AlGaIn₂Sb₄ in Pm, neutral indium vacancy defect (Vac_In) (site 3 of 4), supercell size: 32 atoms, reference: pure elements
functional: DFT-PBEsol
ΔEf: 2.09 eV